Simulation summary

Task: estimate the PBEsol result for neutral Sr on the Ga site in SrPt3Ga2 (P6/mmm, #191) (supercell of 36 atoms).
Answer: density of states within about 0.4 eV of the Fermi level 0.312 states/eV per atom